Computed values

V_In near the In0.5Ga0.5As/InP(001) interface, with the In0.5Ga0.5As pseudomorphic, d = 5.1 Å from interface 1 into In0.5Ga0.5As, NN: 4 As | HSE06 (remark: one site in one model; shallow levels aren't counted; the defect moves or rebonds away from this site) | stable charge state at the VBM of In0.5Ga0.5As: 3 e | stable charge state at the CBM of In0.5Ga0.5As: -2 e
In vacancy near the Al2O3/cation-terminated In0.5Ga0.5As(001) interface, in the In0.5Ga0.5As slab, 0.3 Å away from its lower cation-terminated (001) boundary with Al2O3 (interface no. 2), bonded neighbours 2 As and 3 O | HISS (remark: one site in one model; shallow levels aren't counted; the defect moves or rebonds away from this site; includes a wider rearrangement of the stack) | stable charge state at the VBM of In0.5Ga0.5As: 1 e | stable charge state at the CBM of In0.5Ga0.5As: -1 e